DFT results

r2SCAN meta-GGA run on O vacancy plus added H and F near the interface between amorphous HfO2 and the amorphous InGa3Zn2O8 beneath it, 0.7 Å into the a-InGa3Zn2O8 from interface 1 (remark: one site in one model; the passivant doesn't stay bonded at the defect; not checked against measurements) finished: binding energy (positive if bound) relative to a free H atom and a free F atom (charge 0 before and after) = 7.21 eV
HSE06 hybrid DFT run on O vacancy with added H and F near the a-SiO2/a-InGaZnO4 interface (model 2), 6.6 Å into the a-InGaZnO4 from interface 1 (remark: one site in one model; a nearby site is lower; a lower state of another sort isn't counted; a lower structure may be missing; not checked against measurements) finished: binding energy (positive if bound) relative to a free H atom and a free F atom (charge +2 before and after) = 8.77 eV, binding energy (positive if bound) relative to a free H atom and a free F atom (Fermi level at the VBM of amorphous InGaZnO4) = 8.77 eV, binding energy (positive if bound) relative to a free H atom and a free F atom (Fermi level at mid-gap of amorphous InGaZnO4) = 8.77 eV
HISS run on O vacancy plus added H and F near the interface between amorphous Al2O3 and the amorphous InGaZnO4 beneath it, 1.5 Å into the a-InGaZnO4 from interface 1 (remark: one site in one model; a nearby site is lower; a lower state of another sort isn't counted; a lower structure may be missing; not checked against measurements) finished: binding energy (positive if bound) relative to a free H atom and a free F atom (charge +2 before and after) = 8.80 eV, binding energy (positive if bound) relative to a free H atom and a free F atom (Fermi level at the VBM of amorphous InGaZnO4) = 8.80 eV, binding energy (positive if bound) relative to a free H atom and a free F atom (Fermi level at mid-gap of amorphous InGaZnO4) = 8.80 eV
r2SCAN meta-GGA run on an O vacancy with added H and F near the interface of amorphous HfO2 on amorphous In2O3, 0.0 Å into the amorphous HfO2 from interface 1 (remark: one site in one model; a lower structure may be missing; not checked against measurements) finished: binding energy (positive if bound) relative to a free H atom and a free F atom (charge +2 before and after) = 8.89 eV, binding energy (positive if bound) relative to a free H atom and a free F atom (Fermi level at the VBM of amorphous In2O3) = 8.89 eV, binding energy (positive if bound) relative to a free H atom and a free F atom (Fermi level at mid-gap of amorphous In2O3) = 8.89 eV, binding energy (positive if bound) relative to a free H atom and a free F atom (Fermi level at the CBM of amorphous In2O3) = 8.89 eV
HSE06 hybrid DFT run on O vacancy plus added H and F near the interface between amorphous Al2O3 and the amorphous In3GaZn2O8 beneath it, 0.4 Å into the a-Al2O3 from interface 1 (remark: one site in one model; a lower structure may be missing; not checked against measurements) finished: binding energy (positive if bound) relative to a free H atom and a free F atom (charge +2 before and after) = 7.43 eV, binding energy (positive if bound) relative to a free H atom and a free F atom (Fermi level at the VBM of amorphous In3GaZn2O8) = 7.43 eV, binding energy (positive if bound) relative to a free H atom and a free F atom (Fermi level at mid-gap of amorphous In3GaZn2O8) = 7.43 eV, binding energy (positive if bound) relative to a free H atom and a free F atom (Fermi level at the CBM of amorphous In3GaZn2O8) = 7.43 eV